Relaxed structures from a DFT study of these cases:
- C on Si's site with added H near the interface of SiO2 on 4H-SiC(11-20)
- C on Si's site near the interface of SiO2 on 4H-SiC(11-20)

They can include metastable forms and reference structures, such as a clean host or a free molecule. Learned potentials proposed many of the starting structures, and made any amorphous part.

A periodic cell (C81H5O57Si105, net moment 1 μB), relaxed in r2SCAN:
248
Lattice="10.6618 0 0 0 10.0772 0 0.455 0.5969 26.1351" pbc="T T T"
C 8.125 2.139 0.514
Si 2.825 0.182 0.616
C 2.847 2.104 0.586
Si 6.364 7.651 0.649
C 6.438 9.547 0.607
Si 8.141 0.237 0.703
Si 4.596 5.214 0.717
C 4.573 7.104 0.653
C 10.072 7.248 0.727
C 1.106 9.54 0.747
Si 1.044 2.661 0.767
Si 6.353 2.751 0.767
C 0.96 4.558 0.771
C 6.362 4.623 0.807
Si 9.946 5.379 0.768
Si 1.196 7.696 0.879
Si 9.044 2.756 2.127
Si 0.148 0.199 2.217
Si 5.468 0.181 2.156
Si 3.721 2.697 2.187
C 3.713 4.58 2.242
C 7.293 7.137 2.205
Si 3.741 7.74 2.244
Si 9.07 7.798 2.219
C 3.695 9.644 2.191
C 9.036 9.685 2.219
C 0.144 2.083 2.259
C 5.484 2.068 2.259
C 9.056 4.648 2.252
Si 1.941 5.19 2.282
Si 7.276 5.252 2.297
C 2.006 7.06 2.363
Si 2.824 0.196 3.746
Si 8.147 0.223 3.747
C 2.822 2.089 3.745
C 8.153 2.114 3.709
Si 6.401 7.765 3.745
C 6.374 9.651 3.719
Si 1.039 2.707 3.793
Si 6.374 2.712 3.785
C 1.058 4.589 3.816
C 6.376 4.599 3.806
Si 4.609 5.227 3.787
Si 9.947 5.238 3.786
C 4.635 7.127 3.77
C 9.942 7.141 3.767
Si 1.062 7.745 3.815
C 1.05 9.635 3.758
Si 0.15 0.193 5.301
Si 5.487 0.2 5.291
C 0.144 2.081 5.317
C 5.495 2.111 5.34
Si 3.71 2.712 5.307
Si 9.036 2.716 5.278
C 3.748 4.601 5.347
C 9.052 4.602 5.296
Si 1.954 5.228 5.346
Si 7.289 5.247 5.311
C 1.95 7.125 5.342
C 7.279 7.134 5.273
Si 3.724 7.75 5.306
Si 9.048 7.763 5.296
C 3.71 9.642 5.292
C 9.03 9.652 5.287
Si 2.807 0.186 6.837
Si 8.137 0.186 6.83
C 2.799 2.079 6.837
C 8.137 2.079 6.821
Si 9.926 5.242 6.821
C 4.603 7.127 6.846
C 9.947 7.13 6.824
Si 6.384 7.726 6.811
C 1.028 9.641 6.848
C 6.369 9.617 6.83
Si 1.018 2.705 6.861
Si 6.391 2.745 6.895
C 1.035 4.591 6.864
C 6.51 4.689 6.946
Si 4.648 5.243 6.904
Si 1.05 7.751 6.86
C 7.524 5.406 7.916
C 8.873 4.684 8.299
C 7.316 6.926 8.268
C 5.463 2.064 8.403
C 10.749 2.103 8.398
Si 3.68 2.688 8.383
Si 8.956 2.741 8.37
C 3.693 4.576 8.403
Si 1.908 5.214 8.404
C 1.92 7.111 8.398
Si 3.699 7.727 8.381
Si 9.044 7.721 8.357
C 3.685 9.616 8.378
C 9.005 9.611 8.368
Si 5.467 10.235 8.373
Si 10.775 10.267 8.385
H 6.752 4.831 9.245
C 2.764 2.055 9.904
C 8.091 2.058 9.919
Si 0.982 2.693 9.947
C 0.966 4.58 9.922
Si 9.83 5.229 9.893
C 4.58 7.062 9.902
C 9.904 7.113 9.915
Si 6.379 7.613 9.878
Si 1.018 7.728 9.93
C 6.35 9.545 9.892
C 0.996 9.624 9.926
Si 2.777 10.236 9.916
Si 8.111 10.228 9.908
Si 6.301 2.637 9.991
Si 4.523 5.171 9.979
C 6.226 4.478 10.141
C 7.264 7.061 11.448
Si 3.685 7.684 11.432
C 5.404 1.998 11.51
C 10.747 2.068 11.511
Si 3.633 2.649 11.453
Si 8.975 2.675 11.462
C 3.623 4.534 11.495
C 8.995 4.562 11.453
Si 1.867 5.193 11.486
Si 7.216 5.166 11.537
C 1.903 7.087 11.461
Si 9.027 7.719 11.46
C 3.653 9.572 11.454
C 8.985 9.607 11.453
Si 5.424 10.188 11.455
Si 10.762 10.246 11.476
C 2.701 2.007 12.932
C 4.623 7.005 12.908
C 8.055 2.025 12.999
Si 4.553 5.127 13.031
Si 9.91 5.21 12.977
C 9.926 7.093 13.006
Si 1.046 7.723 13.016
Si 6.36 7.704 12.958
C 0.972 9.599 13.013
C 6.285 9.59 12.994
Si 2.741 10.205 12.995
Si 8.059 10.203 12.988
Si 6.294 2.649 13.06
Si 0.985 2.704 13.071
C 6.334 4.533 13.082
C 1.035 4.601 13.063
Si 3.831 7.652 14.407
Si 3.533 2.565 14.46
Si 8.942 2.707 14.451
C 9 4.587 14.491
Si 7.247 5.269 14.541
C 7.233 7.129 14.513
C 2.046 7.183 14.54
Si 8.991 7.678 14.534
C 3.695 9.492 14.484
C 8.961 9.534 14.471
Si 10.67 10.194 14.519
C 5.322 2.008 14.585
C 10.686 2.014 14.594
C 3.685 4.471 14.616
Si 1.955 5.303 14.614
Si 5.422 10.19 14.588
H 8.467 9.913 15.374
H 2.836 2.049 15.653
O 4.731 7.237 15.746
O 0.927 5.034 15.844
O 6.173 9.439 15.846
O 3.033 9.455 15.811
O 5.447 2.673 15.892
O 6.402 4.995 15.914
Si 9.982 5.291 15.927
O 9.674 6.903 15.86
O 0.533 9.443 15.872
O 8.417 2.314 15.975
O 0.305 2.41 16.002
Si 4.954 4.262 16.015
Si 6.269 7.792 15.985
Si 1.757 8.384 15.968
Si 9.651 2.783 16.952
O 9.563 4.403 17.23
O 4.314 4.592 17.449
O 6.923 7.468 17.44
O 1.637 7.584 17.357
O 9.662 2.045 18.355
Si 7.157 8.119 18.92
Si 4.543 4.273 19.008
Si 1.724 7.788 18.954
O 8.605 8.864 18.968
O 5.853 9.061 19.141
O 3.307 8.026 19.207
O 4.019 2.797 19.316
O 6.114 4.335 19.361
O 0.629 8.922 19.351
O 3.692 10.42 19.637
Si 9.302 2.102 19.926
O 3.735 5.31 19.92
O 1.393 6.479 19.858
Si 4.403 9.015 19.852
Si 9.83 9.201 19.999
O 7.752 2.451 20.162
O 7.189 7.091 20.161
Si 3.3 1.736 20.265
O 1.711 2 20.258
O 9.672 0.65 20.48
Si 6.871 3.704 20.65
O 10.159 3.195 20.745
Si 2.456 5.705 20.817
Si 0.985 2.978 21.319
O 7.746 4.867 21.332
O 1.728 4.407 21.424
O 9.728 8.383 21.381
O 4.603 8.634 21.408
Si 7.179 6.35 21.6
O 5.795 3.261 21.749
O 3.718 1.775 21.824
O 3.019 6.612 22.042
O 5.661 6.347 22.177
Si 4.418 7.364 22.391
Si 5.008 2.214 22.672
O 8.115 7.004 22.747
O 1.019 2.296 22.799
Si 9 8.354 22.816
O 5.924 0.936 22.976
O 8.011 9.589 23.125
Si 7.215 0.678 23.913
O 8.1 2.043 23.919
O 4.432 7.908 23.908
O 4.56 2.908 24.048
O 10.064 3.793 24.048
O 10.152 8.293 23.959
Si 0.879 3.144 24.166
O 2.248 4.03 24.337
O 7.612 4.579 24.429
Si 8.664 3.321 24.738
Si 3.662 3.684 25.125
Si 3.986 8.373 25.376
Si 10.326 9.001 25.395
O 6.497 10.494 25.372
O 4.34 5.114 25.532
Si 7.791 5.817 25.494
O 7.468 7.441 25.453
O 0.992 9.978 25.518
O 3.896 10.012 25.478
O 9.172 10.135 25.517
O 0.78 2.472 25.641
H 6.035 2.903 25.743
O 9.401 5.679 25.666
O 2.496 7.765 25.698
H 1.946 5.549 26.037

A periodic cell (C81H5O57Si105, charge +1), relaxed in r2SCAN:
248
Lattice="10.6618 0 0 0 10.0772 0 0.455 0.5969 26.1351" pbc="T T T"
C 8.103 2.118 0.532
Si 2.803 0.161 0.616
C 2.827 2.083 0.59
C 6.416 9.525 0.619
Si 8.117 0.216 0.713
Si 4.573 5.193 0.726
C 4.549 7.082 0.662
C 10.047 7.225 0.744
Si 6.339 7.629 0.664
Si 1.022 2.636 0.765
Si 6.332 2.729 0.782
C 0.934 4.533 0.783
C 6.339 4.601 0.845
Si 9.922 5.357 0.789
C 1.084 9.517 0.754
Si 1.172 7.673 0.883
Si 9.022 2.731 2.137
Si 0.123 0.174 2.219
Si 5.445 0.159 2.164
Si 3.699 2.674 2.187
C 7.266 7.114 2.23
Si 3.715 7.718 2.244
Si 9.043 7.776 2.231
C 3.672 9.622 2.196
C 9.011 9.661 2.233
C 5.464 2.048 2.279
C 0.121 2.058 2.264
C 3.688 4.557 2.252
C 9.028 4.622 2.279
Si 1.912 5.166 2.287
Si 7.253 5.231 2.335
C 1.979 7.036 2.372
Si 2.797 0.172 3.742
C 2.798 2.064 3.747
C 8.136 2.09 3.728
C 6.352 9.627 3.734
Si 8.126 0.198 3.757
Si 1.013 2.678 3.793
Si 6.359 2.69 3.801
C 1.019 4.56 3.823
Si 4.587 5.207 3.785
Si 9.907 5.214 3.81
C 4.606 7.105 3.777
C 9.908 7.115 3.787
Si 1.028 7.72 3.816
Si 6.372 7.743 3.759
C 1.024 9.609 3.764
C 6.358 4.582 3.874
Si 0.129 0.162 5.304
Si 5.465 0.173 5.295
C 0.126 2.053 5.327
Si 3.692 2.678 5.296
Si 9.014 2.685 5.294
C 3.711 4.569 5.322
Si 1.928 5.198 5.33
C 1.909 7.092 5.345
C 7.248 7.121 5.312
Si 3.679 7.734 5.293
Si 9.021 7.736 5.313
C 3.686 9.621 5.291
C 9.009 9.623 5.304
C 5.483 2.087 5.353
C 9.013 4.573 5.351
Si 7.255 5.247 5.399
Si 2.79 0.16 6.832
C 2.798 2.051 6.831
Si 9.969 5.181 6.837
C 4.545 7.108 6.834
Si 6.321 7.704 6.821
C 1.013 9.594 6.845
C 6.344 9.59 6.847
Si 8.116 10.23 6.842
C 8.128 2.062 6.852
Si 1.025 2.662 6.858
Si 6.358 2.708 6.912
C 1.061 4.555 6.856
Si 4.523 5.233 6.869
C 9.896 7.075 6.853
Si 1.018 7.714 6.867
C 6.383 4.685 7.073
C 0.154 2.004 8.405
C 5.444 2.047 8.392
Si 9.068 2.633 8.384
Si 3.668 2.671 8.374
C 9.265 4.477 8.392
C 3.671 4.566 8.389
H 8.237 4.825 8.403
Si 1.905 5.194 8.403
C 6.728 5.373 8.391
C 7.096 6.873 8.381
C 1.904 7.09 8.4
Si 8.991 7.631 8.388
Si 3.669 7.734 8.376
C 8.975 9.548 8.381
C 3.671 9.611 8.377
Si 5.448 10.23 8.376
Si 10.786 10.194 8.391
C 6.388 4.685 9.717
C 2.792 2.047 9.905
C 8.122 2.062 9.908
Si 6.353 2.71 9.876
Si 4.528 5.232 9.908
Si 9.978 5.18 9.945
C 4.55 7.106 9.91
C 9.905 7.073 9.922
Si 1.022 7.716 9.935
Si 6.327 7.705 9.936
C 1.006 9.6 9.938
C 6.339 9.592 9.902
Si 2.783 10.235 9.921
Si 8.112 10.228 9.918
Si 1.022 2.665 9.955
C 1.069 4.557 9.959
C 5.466 2.095 11.443
Si 3.677 2.676 11.43
C 9.029 4.573 11.433
Si 7.269 5.247 11.392
C 7.274 7.123 11.438
Si 3.684 7.724 11.446
Si 5.444 10.258 11.445
C 10.773 2.075 11.511
Si 9.001 2.684 11.459
C 3.721 4.559 11.456
Si 1.946 5.205 11.486
C 1.917 7.098 11.466
Si 9.048 7.738 11.462
C 3.675 9.612 11.458
C 9.002 9.621 11.452
Si 10.779 10.252 11.48
C 2.742 2.039 12.908
C 6.389 4.583 12.947
C 4.643 7.044 12.901
C 8.088 2.049 12.987
Si 6.341 2.698 13.02
C 1.085 4.62 13.045
Si 4.608 5.167 13.002
Si 9.948 5.232 12.965
C 9.947 7.114 13
Si 1.067 7.744 13.022
Si 6.376 7.751 12.959
C 0.996 9.62 13.013
C 6.301 9.642 12.98
Si 2.762 10.237 12.998
Si 8.082 10.231 12.991
Si 1.021 2.723 13.066
Si 3.572 2.598 14.437
Si 8.976 2.732 14.441
Si 3.854 7.684 14.41
C 9.038 4.612 14.465
Si 7.294 5.307 14.458
C 2.072 7.208 14.537
C 7.258 7.166 14.493
Si 9.017 7.706 14.531
C 3.718 9.527 14.487
C 8.985 9.561 14.469
Si 10.696 10.22 14.521
C 5.361 2.047 14.552
C 10.722 2.038 14.59
C 3.73 4.501 14.581
Si 1.993 5.328 14.604
Si 5.447 10.228 14.582
H 8.493 9.937 15.375
H 2.868 2.08 15.625
O 4.76 7.26 15.737
O 0.956 5.05 15.822
O 6.435 4.988 15.806
O 9.699 6.924 15.848
O 3.059 9.475 15.813
O 6.202 9.466 15.829
O 5.458 2.687 15.875
Si 10.011 5.313 15.916
O 0.558 9.466 15.869
O 8.443 2.34 15.956
O 0.33 2.431 15.997
Si 4.988 4.282 15.99
Si 6.295 7.819 15.98
Si 1.78 8.405 15.976
Si 9.671 2.801 16.949
O 9.586 4.424 17.212
O 4.375 4.622 17.427
O 6.946 7.476 17.426
O 1.654 7.597 17.354
O 9.664 2.061 18.345
Si 7.166 8.112 18.922
Si 4.555 4.278 18.994
Si 1.727 7.787 18.959
O 8.609 8.864 18.971
O 5.856 9.043 19.136
O 3.305 8.034 19.218
O 3.992 2.812 19.278
O 6.121 4.316 19.364
O 0.629 8.914 19.353
O 3.722 10.431 19.623
O 1.395 6.465 19.842
Si 9.31 2.106 19.921
O 3.747 5.322 19.895
Si 4.41 9.017 19.856
Si 9.833 9.201 20.004
Si 3.3 1.743 20.243
O 1.708 1.984 20.248
O 7.759 2.441 20.163
O 7.197 7.072 20.151
O 9.686 0.654 20.47
O 10.167 3.203 20.734
Si 6.876 3.69 20.656
Si 2.465 5.698 20.8
Si 0.991 2.972 21.308
O 7.747 4.856 21.338
O 1.753 4.392 21.407
O 9.721 8.391 21.39
O 4.606 8.638 21.413
Si 7.177 6.34 21.596
O 3.713 1.789 21.803
O 5.806 3.246 21.759
O 3.018 6.609 22.026
O 5.657 6.342 22.168
Si 4.414 7.358 22.384
Si 4.997 2.206 22.669
O 8.106 6.994 22.747
O 1.009 2.297 22.792
Si 8.986 8.345 22.819
O 5.895 0.919 22.989
O 7.994 9.575 23.14
Si 7.187 0.658 23.921
O 8.072 2.024 23.941
O 4.418 7.886 23.911
O 4.54 2.897 24.047
O 10.132 8.272 23.97
O 10.039 3.773 24.06
Si 0.857 3.13 24.165
O 2.224 4.02 24.351
O 7.582 4.559 24.459
Si 8.641 3.302 24.75
Si 3.642 3.668 25.123
Si 3.963 8.349 25.374
Si 10.303 8.978 25.403
O 6.473 10.468 25.386
O 4.323 5.094 25.544
Si 7.768 5.793 25.521
O 7.449 7.416 25.478
O 0.973 9.949 25.528
O 3.872 9.988 25.483
O 9.154 10.115 25.534
O 0.761 2.448 25.64
O 9.377 5.647 25.694
O 2.476 7.739 25.707
H 6.008 2.882 25.762
H 1.911 5.528 26.045

A periodic cell (C81H5O57Si105, charge -2, net moment 1 μB), relaxed in r2SCAN:
248
Lattice="10.6618 0 0 0 10.0772 0 0.455 0.5969 26.1351" pbc="T T T"
C 8.102 2.116 0.528
Si 2.802 0.156 0.639
C 2.824 2.082 0.597
C 6.41 9.527 0.615
Si 8.116 0.209 0.724
C 4.547 7.074 0.666
C 10.046 7.225 0.746
Si 6.334 7.633 0.685
Si 1.024 2.639 0.793
Si 6.326 2.724 0.796
C 0.933 4.534 0.795
Si 4.573 5.191 0.75
Si 9.92 5.354 0.811
C 1.083 9.516 0.752
C 6.338 4.596 0.852
Si 1.174 7.671 0.901
Si 5.444 0.136 2.17
Si 0.132 0.173 2.231
Si 3.697 2.669 2.209
Si 9.021 2.731 2.156
C 7.269 7.108 2.229
Si 9.041 7.774 2.249
C 3.67 9.617 2.199
C 9.012 9.662 2.231
C 5.461 2.036 2.274
C 0.12 2.056 2.272
C 3.686 4.554 2.262
C 9.029 4.621 2.287
Si 1.913 5.167 2.313
Si 3.729 7.722 2.269
Si 7.25 5.228 2.356
C 1.981 7.037 2.379
C 8.131 2.091 3.723
C 6.353 9.622 3.731
Si 2.795 0.169 3.751
Si 8.118 0.199 3.775
C 2.795 2.062 3.754
Si 1.016 2.681 3.812
Si 6.346 2.685 3.815
C 1.022 4.563 3.838
Si 4.579 5.205 3.819
Si 9.911 5.216 3.831
C 4.607 7.1 3.788
C 9.911 7.113 3.787
Si 1.03 7.724 3.842
Si 6.372 7.741 3.771
C 1.023 9.609 3.765
C 6.349 4.578 3.87
Si 0.128 0.158 5.314
Si 5.461 0.191 5.289
C 0.124 2.056 5.33
C 5.462 2.066 5.331
Si 3.694 2.686 5.314
Si 9.012 2.689 5.303
C 9.013 4.58 5.342
C 7.249 7.115 5.319
Si 3.696 7.726 5.321
Si 9.021 7.74 5.323
C 3.683 9.616 5.297
C 9.012 9.621 5.297
C 3.707 4.576 5.358
Si 1.911 5.204 5.373
Si 7.244 5.213 5.423
C 1.92 7.096 5.355
Si 2.791 0.172 6.844
Si 8.122 0.174 6.831
C 8.13 2.041 6.818
C 2.781 2.067 6.838
C 4.588 7.108 6.849
Si 6.349 7.777 6.837
C 6.338 9.644 6.822
Si 0.998 2.688 6.878
Si 6.375 2.689 6.911
C 0.98 4.578 6.895
Si 4.636 5.208 6.902
Si 9.839 5.211 6.901
C 9.901 7.112 6.859
Si 1.015 7.731 6.867
C 1.016 9.618 6.854
C 6.432 4.552 7.013
Si 10.792 0.195 8.391
C 5.428 2.035 8.394
C 10.768 2.071 8.408
Si 3.675 2.681 8.375
Si 8.94 2.694 8.384
C 7.24 4.387 8.398
C 3.681 4.575 8.391
C 8.85 4.552 8.393
Si 1.902 5.21 8.402
H 7.248 6.209 8.377
C 1.912 7.104 8.398
C 7.249 7.296 8.375
Si 3.691 7.73 8.374
Si 9.03 7.777 8.383
C 3.674 9.61 8.38
C 9.024 9.648 8.381
Si 5.446 10.242 8.376
C 6.437 4.548 9.785
C 8.126 2.037 9.946
C 2.774 2.062 9.905
Si 0.995 2.692 9.935
Si 6.372 2.687 9.876
C 0.988 4.58 9.922
Si 4.642 5.203 9.873
Si 9.846 5.21 9.88
C 4.595 7.102 9.892
C 9.911 7.111 9.914
Si 1.022 7.731 9.924
Si 6.356 7.773 9.91
C 1.008 9.622 9.932
C 6.335 9.644 9.932
Si 2.783 10.244 9.91
Si 8.123 10.248 9.922
Si 3.678 2.681 11.417
C 3.716 4.565 11.424
C 9.029 4.578 11.445
Si 1.928 5.21 11.442
Si 7.259 5.208 11.369
C 7.279 7.11 11.425
Si 3.702 7.713 11.411
Si 9.047 7.739 11.447
C 5.443 2.069 11.473
C 10.769 2.08 11.514
Si 8.997 2.686 11.452
C 1.927 7.103 11.453
C 3.675 9.603 11.457
C 9.006 9.617 11.46
Si 5.437 10.271 11.456
Si 10.777 10.257 11.467
C 2.735 2.037 12.908
Si 9.951 5.231 12.943
C 4.649 7.039 12.891
Si 6.387 7.74 12.931
C 8.079 2.046 12.995
Si 1.019 2.725 13.05
Si 6.325 2.69 13.01
C 1.088 4.622 13.032
C 6.378 4.575 12.958
Si 4.6 5.162 12.967
C 9.954 7.112 12.997
Si 1.072 7.745 12.995
C 1 9.62 13.011
C 6.306 9.627 12.988
Si 2.768 10.234 12.984
Si 8.083 10.225 12.981
Si 3.567 2.594 14.424
Si 8.969 2.731 14.431
Si 7.286 5.3 14.443
Si 3.859 7.681 14.385
C 9.037 4.611 14.461
C 2.076 7.207 14.526
C 7.263 7.159 14.487
Si 9.021 7.704 14.511
C 3.723 9.523 14.482
C 8.989 9.559 14.47
Si 10.699 10.217 14.506
C 5.355 2.042 14.556
C 10.716 2.037 14.584
C 3.727 4.499 14.572
Si 1.993 5.325 14.575
Si 5.451 10.223 14.567
H 8.5 9.932 15.377
H 2.869 2.094 15.625
O 4.759 7.257 15.73
O 6.437 4.994 15.813
O 0.959 5.054 15.809
O 9.698 6.926 15.848
O 3.066 9.469 15.82
O 6.197 9.464 15.837
O 5.457 2.689 15.886
Si 10.012 5.316 15.89
Si 1.785 8.405 15.946
O 0.564 9.469 15.868
O 8.444 2.35 15.964
O 0.334 2.426 16.003
Si 4.987 4.284 15.962
Si 6.296 7.816 15.95
Si 9.677 2.816 16.933
O 9.603 4.436 17.21
O 1.657 7.605 17.343
O 4.378 4.627 17.415
O 6.935 7.48 17.421
O 9.662 2.087 18.346
Si 1.727 7.797 18.936
Si 7.163 8.112 18.903
Si 4.559 4.293 18.972
O 8.605 8.868 18.975
O 5.861 9.051 19.148
O 3.3 8.06 19.22
O 3.968 2.844 19.294
O 0.626 8.919 19.349
O 6.124 4.307 19.356
O 3.746 10.455 19.62
O 1.405 6.475 19.828
Si 9.315 2.12 19.917
O 3.77 5.354 19.879
Si 4.412 9.032 19.858
Si 9.832 9.208 20.001
O 7.193 7.07 20.134
O 7.765 2.45 20.183
Si 3.305 1.755 20.254
O 1.708 1.968 20.266
O 9.688 0.664 20.459
O 10.177 3.21 20.738
Si 6.871 3.698 20.659
Si 2.481 5.71 20.781
Si 0.999 2.976 21.318
O 7.739 4.87 21.333
O 1.776 4.392 21.372
O 9.734 8.404 21.389
O 4.593 8.654 21.417
Si 7.172 6.356 21.587
O 3.723 1.79 21.81
O 5.79 3.266 21.754
O 3.018 6.618 22.014
O 5.652 6.363 22.155
Si 4.407 7.375 22.396
Si 5.004 2.219 22.684
O 8.104 7.018 22.723
O 1.018 2.316 22.8
Si 8.991 8.363 22.823
O 5.923 0.943 22.972
O 8.004 9.601 23.108
Si 7.21 0.679 23.926
O 8.091 2.046 23.921
O 4.403 7.893 23.915
O 4.535 2.908 24.048
O 10.127 8.278 23.971
O 10.045 3.782 24.058
Si 0.864 3.146 24.186
O 2.236 4.027 24.343
O 7.595 4.573 24.455
Si 8.648 3.314 24.774
Si 3.643 3.668 25.152
Si 3.962 8.348 25.401
Si 10.297 8.977 25.421
O 6.485 10.48 25.367
O 4.328 5.096 25.548
Si 7.765 5.794 25.547
O 7.442 7.413 25.477
O 0.963 9.95 25.516
O 3.871 9.987 25.485
O 9.14 10.114 25.522
O 0.766 2.459 25.647
O 9.378 5.645 25.703
O 2.47 7.74 25.708
H 6.018 2.9 25.754
H 1.917 5.533 26.064

A periodic cell (C81H5O57Si105, charge -1), relaxed in r2SCAN:
248
Lattice="10.6618 0 0 0 10.0772 0 0.455 0.5969 26.1351" pbc="T T T"
C 8.103 2.119 0.53
Si 2.804 0.16 0.63
C 2.824 2.084 0.593
C 6.417 9.524 0.624
Si 8.118 0.215 0.722
Si 4.572 5.193 0.744
C 4.551 7.082 0.668
C 10.048 7.226 0.746
Si 6.344 7.627 0.678
Si 1.019 2.639 0.783
Si 6.329 2.729 0.79
C 0.934 4.535 0.794
C 6.339 4.601 0.848
Si 9.92 5.355 0.806
C 1.085 9.518 0.76
Si 1.174 7.673 0.897
Si 0.125 0.175 2.234
Si 5.447 0.156 2.175
Si 3.697 2.674 2.203
Si 9.018 2.734 2.153
C 7.269 7.111 2.233
Si 9.046 7.774 2.246
C 3.673 9.622 2.2
C 9.013 9.662 2.232
C 5.461 2.045 2.271
C 0.118 2.06 2.27
C 3.686 4.558 2.259
C 9.028 4.624 2.286
Si 1.913 5.167 2.309
Si 3.718 7.718 2.264
Si 7.249 5.227 2.353
C 1.982 7.037 2.377
C 2.793 2.066 3.749
C 8.129 2.092 3.723
C 6.354 9.619 3.729
Si 2.799 0.173 3.759
Si 8.123 0.2 3.767
Si 1.013 2.684 3.81
Si 6.345 2.688 3.814
C 1.022 4.566 3.836
Si 4.579 5.203 3.815
Si 9.911 5.217 3.83
C 4.61 7.103 3.784
C 9.916 7.117 3.789
Si 1.035 7.722 3.835
Si 6.379 7.735 3.782
C 1.026 9.612 3.767
C 6.348 4.58 3.869
Si 0.128 0.172 5.315
Si 5.456 0.19 5.289
C 0.124 2.062 5.327
C 5.461 2.066 5.33
Si 3.693 2.689 5.312
Si 9.011 2.692 5.302
C 9.013 4.582 5.34
C 7.253 7.113 5.322
Si 3.698 7.725 5.323
Si 9.02 7.738 5.324
C 3.684 9.615 5.295
C 9.012 9.622 5.296
C 3.705 4.58 5.355
Si 1.909 5.204 5.373
Si 7.245 5.211 5.423
C 1.92 7.1 5.355
Si 2.79 0.173 6.84
Si 8.125 0.177 6.837
C 8.131 2.042 6.816
C 2.78 2.068 6.835
C 4.589 7.108 6.849
Si 6.351 7.775 6.837
C 6.34 9.644 6.819
Si 0.997 2.69 6.878
Si 6.377 2.693 6.915
C 0.98 4.579 6.894
Si 4.636 5.207 6.903
Si 9.839 5.21 6.901
C 9.903 7.113 6.857
Si 1.019 7.728 6.874
C 1.014 9.617 6.851
C 6.432 4.555 7.011
Si 10.788 0.194 8.391
C 5.428 2.038 8.393
C 10.768 2.07 8.406
Si 3.675 2.683 8.375
Si 8.939 2.695 8.385
C 7.239 4.387 8.395
C 3.68 4.575 8.389
C 8.85 4.554 8.391
Si 1.902 5.208 8.404
H 7.244 6.209 8.379
C 1.914 7.103 8.399
C 7.249 7.296 8.375
Si 3.69 7.727 8.375
Si 9.03 7.776 8.385
C 3.674 9.61 8.376
C 9.023 9.646 8.379
Si 5.447 10.249 8.376
C 6.437 4.545 9.783
C 8.125 2.037 9.944
C 2.773 2.062 9.902
Si 0.994 2.692 9.937
Si 6.369 2.686 9.882
C 0.988 4.58 9.921
Si 4.642 5.202 9.875
Si 9.846 5.208 9.882
C 4.596 7.102 9.89
C 9.912 7.11 9.913
Si 1.022 7.729 9.926
Si 6.358 7.772 9.915
C 1.007 9.622 9.93
C 6.334 9.643 9.927
Si 2.783 10.246 9.914
Si 8.121 10.249 9.922
Si 3.676 2.682 11.418
C 3.715 4.565 11.423
C 9.029 4.578 11.444
Si 1.928 5.208 11.444
Si 7.259 5.206 11.371
C 7.279 7.109 11.424
Si 3.704 7.711 11.414
Si 9.046 7.736 11.449
C 5.442 2.068 11.473
C 10.769 2.081 11.512
Si 8.997 2.687 11.454
C 1.928 7.103 11.452
C 3.675 9.602 11.452
C 9.006 9.617 11.457
Si 5.436 10.27 11.454
Si 10.778 10.26 11.47
C 2.735 2.037 12.905
Si 9.951 5.231 12.946
C 4.647 7.037 12.891
Si 6.384 7.737 12.934
C 8.08 2.047 12.993
Si 6.326 2.691 13.012
C 1.088 4.622 13.031
C 6.378 4.575 12.957
Si 4.6 5.16 12.971
C 9.954 7.112 12.995
Si 1.072 7.743 13
C 0.998 9.62 13.009
C 6.304 9.628 12.983
Si 2.765 10.234 12.982
Si 8.081 10.228 12.981
Si 1.019 2.725 13.051
Si 3.567 2.593 14.425
Si 8.969 2.731 14.433
Si 7.286 5.299 14.445
Si 3.859 7.679 14.388
C 9.037 4.61 14.46
C 2.075 7.206 14.526
C 7.262 7.159 14.486
Si 9.021 7.703 14.514
C 3.722 9.521 14.477
C 8.987 9.558 14.465
Si 10.697 10.217 14.507
C 5.356 2.042 14.557
C 10.716 2.038 14.583
C 3.726 4.498 14.572
Si 1.992 5.324 14.579
Si 5.451 10.222 14.57
H 8.496 9.931 15.371
H 2.868 2.086 15.623
O 4.759 7.258 15.729
O 6.436 4.993 15.811
O 0.958 5.053 15.809
O 9.698 6.926 15.846
O 3.061 9.475 15.808
O 6.199 9.462 15.833
O 5.456 2.687 15.883
Si 10.011 5.315 15.895
O 0.56 9.467 15.866
O 8.444 2.347 15.962
O 0.334 2.427 15.998
Si 4.987 4.283 15.967
Si 6.297 7.814 15.956
Si 1.784 8.406 15.95
Si 9.678 2.812 16.935
O 9.6 4.433 17.209
O 1.659 7.607 17.345
O 4.378 4.626 17.418
O 6.938 7.477 17.421
O 9.669 2.08 18.344
Si 1.728 7.797 18.941
Si 7.165 8.11 18.906
Si 4.56 4.293 18.977
O 8.607 8.867 18.974
O 5.862 9.047 19.146
O 3.301 8.058 19.221
O 3.974 2.841 19.293
O 6.124 4.313 19.362
O 0.626 8.919 19.352
O 3.747 10.453 19.622
O 1.404 6.475 19.832
Si 9.317 2.119 19.914
O 3.767 5.352 19.883
Si 4.413 9.03 19.857
Si 9.832 9.209 20.001
O 7.198 7.071 20.14
O 7.767 2.45 20.173
Si 3.305 1.754 20.251
O 1.709 1.971 20.261
O 9.688 0.664 20.462
O 10.176 3.21 20.736
Si 6.875 3.696 20.658
Si 2.479 5.71 20.785
Si 0.999 2.977 21.311
O 7.742 4.865 21.339
O 1.774 4.393 21.381
O 9.727 8.407 21.392
O 4.599 8.652 21.417
Si 7.177 6.352 21.59
O 3.719 1.793 21.81
O 5.803 3.253 21.759
O 3.02 6.616 22.02
O 5.657 6.36 22.163
Si 4.412 7.372 22.391
Si 5 2.216 22.681
O 8.109 7.01 22.733
O 1.017 2.313 22.797
Si 8.989 8.36 22.824
O 5.903 0.931 22.993
O 7.993 9.589 23.129
Si 7.195 0.669 23.934
O 8.076 2.036 23.936
O 4.409 7.893 23.915
O 4.534 2.911 24.048
O 10.131 8.283 23.972
O 10.039 3.777 24.056
Si 0.86 3.143 24.177
O 2.228 4.031 24.348
O 7.591 4.569 24.456
Si 8.643 3.309 24.766
Si 3.64 3.673 25.142
Si 3.965 8.351 25.392
Si 10.301 8.98 25.417
O 6.476 10.469 25.386
O 4.324 5.099 25.549
Si 7.769 5.794 25.538
O 7.45 7.417 25.479
O 0.966 9.958 25.531
O 3.872 9.991 25.486
O 9.146 10.117 25.528
O 0.763 2.458 25.643
O 9.38 5.647 25.699
O 2.474 7.745 25.709
H 6.017 2.896 25.754
H 1.915 5.533 26.061
